- tetragonal ZrTi3NbN5 (space group I4mm): AM05 calculated band-gap energy 0.0 eV